formula & space group & system & theory & remark & lowest energy change on exchanging the positions of two dissimilar atoms [eV] \\
\hline
K2MgSn & P63/mmc & elements: metals & r²SCAN & - & 1.36 \\
Ca2Ni9Zn8 & R-3m & elements: metals & r²SCAN & - & 0.23 \\
Fe₆HfSi₆ & Immm & elements: metals & r²SCAN & - & 1.71 \\
FeAlB & Cmcm & elements: metals & r²SCAN & - & 0.97 \\
Al₂Y₁₁Ge₈ & I4/mmm & - & r²SCAN & - & 0.42 \\
Ag₂BaSiS₄ & I222 & elements: metals & r2SCAN+rVV10 & - & 1.47 \\
CoNa₂N & P3̄m1 & elements: metals & r²SCAN & - & 2.63 \\
B2 lithium auride & - & elements: metals & r²SCAN & - & 1.03 \\
ordered Sb₂Te₀.₅Se₂.₅ & P2₁/c & elements: metals & r2SCAN+rVV10 & - & 1.42 \\
TaBa₃KO₆ & R3̄c & elements: metals & r²SCAN & - & 0.73 \\
half-Heusler HfNiSn & F-43m & elements: metals & r²SCAN & another defect is cheaper & 4.81 \\